Computed values

lithium thiogallate (space group Pna2<sub>1</sub>, No. 33) by SevenNet-0 (machine-learned potential) -> energy of formation -1.03 eV per atom
PbBr2 (space group Pnma), sheet, 1 layer by DFT-LDA -> mean electron mass 0.31 electron masses
hcp lead (space group P6<sub>3</sub>/mmc, No. 194), (0001) surface, thickness t = 14.6 Å by DFT (PBEsol) -> surface energy 0.41 J/m² [expt.: Pb (Fm-3m): mean surface energy 0.56 J/m² (generally measured just below the melting point)]
TiVC<sub>2</sub> (space group R-3m, No. 166), (10-10) surface, thickness t = 3.5 Å by DFT (PBE) -> mean distance to the nearest neighbour 1.982 Å, distance between the film's outermost nuclei 2.262 Å, shortest distance between two atoms 1.936 Å
Li2Bi2Se3S (space group Imm2) by PBE0@PBE -> calculated band gap 1.23 eV
Ga<sub>3</sub>BP<sub>4</sub> (space group P-43m, No. 215) by DFT (PBEsol) -> density 4.040 g/cm³, mean distance to the nearest neighbour 2.153 Å, lattice constant a 5.209 Å, mean distance from B to its 4 nearest neighbours 2.044 Å, mean distance from Ga to its 4 nearest neighbours 2.335 Å
ordered Si<sub>0.75</sub>Ge<sub>0.25</sub>O<sub>2</sub> (space group C2, No. 5) by PBE0@PBE -> calculated widest gap near the Fermi level 7.515 eV, calculated gap between filled and empty levels 7.515 eV
cadmium sulphide (space group P6<sub>3</sub>/mmc, No. 194), (11-20) surface, thickness t = 15.3 Å by r2SCAN+D3(BJ) -> electron affinity 4.79 eV [expt.: CdS (P63mc): electron affinity 4.5 eV]
In<sub>5</sub>GaPSbAs<sub>4</sub> (space group Cm, No. 8) by DFT (PBE) -> mean distance from Sb to its 4 nearest neighbours 2.799 Å, mean distance from As to its 4 nearest neighbours 2.656 Å
NiSbSe (space group P2<sub>1</sub>3, No. 198), (001) surface, thickness t = 12.1 Å by DFT (PBEsol) -> work function 4.65 eV
Ge2Si (space group P3m1), As substituting for Si (site 1 of 2), under +4.5% of biaxial strain in the (0001) plane ({111} on the underlying cubic axes), 1 in 8 by DFT (PBEsol) -> calculated gap between filled and empty levels 0.000 eV
B1 strontium sulfide, (110) surface, thickness t = 12.9 Å by DFT (PBE) -> mean distance to the nearest neighbour 2.936 Å, distance between the film's outermost nuclei 10.64 Å, shortest distance between two atoms 2.891 Å
TiVMnCo (space group P4mm), (110) surface, 6.2 Å film by DFT (PBEsol) -> work function 4.16 eV
HfWO<sub>4</sub> (space group P4/mmm, No. 123), (101) surface, thickness t = 8.6 Å by DFT-LDA -> calculated band gap 0.00 eV
niobium diselenide (space group P6<sub>3</sub>/mmc, No. 194), isolated sheet, 3L by r2SCAN meta-GGA -> density of states within about 0.2 eV of the Fermi level 0.838 states/eV per atom
Ag<sub>2</sub>CuSn (space group Pm, No. 6) by DFT (PBEsol) -> energy of formation 0.01 eV per atom
ordered Sn<sub>0.5</sub>Ge<sub>0.5</sub>Sb<sub>2</sub>Te<sub>4</sub> (space group C2/m, No. 12), isolated sheet, 1 ML by DFT (PBE) -> calculated band gap 0.61 eV
CoNiGe2 (space group Pmn21), (010) surface, 10.5 Å film by CHGNet 0.3.0 (machine-learned potential) -> surface energy 1.30 J/m²
ZrPtGe<sub>2</sub> (space group Pmn2<sub>1</sub>, No. 31), (100) surface, thickness t = 6.1 Å by DFT (PBEsol) -> work function 4.42 eV
AlVSe<sub>4</sub> (space group C2, No. 5) by PBE0 -> calculated band gap 1.80 eV
A-type lutetia (space group P-3m1, No. 164), (10-11) surface, thickness t = 8.1 Å by DFT (PBEsol) -> electron affinity 2.18 eV [expt.: Lu2O3 (Ia-3): electron affinity 2 eV]
In<sub>2</sub>GaSb<sub>3</sub> (space group P3m1, No. 156), neutral missing Ga atom (V<sub>Ga</sub>), 24-atom supercell, referenced to the pure elements by SevenNet-0 (machine-learned potential) -> defect formation energy 1.15 eV
TiCrC2 (space group R-3m) by DFT (PBE) -> density of states within about 0.4 eV of the Fermi level 0.577 states/eV per atom
Mo<sub>4</sub>FeCoB<sub>4</sub> (space group P4/m, No. 83) by PET-OMat-S (machine-learned potential) -> elastic constant C44 206.9 GPa, Poisson's ratio (Hill average) 0.285